Simulation summary

Crystal  Symmetry  Theory  Volume [Å³ per atom]
monoclinic intermetallic Mg2PtAuGa  C2/c  SG4  17.9
monoclinic zirconium niobium silicide ZrNbSi2  P2_1/m  PBEsol  16.2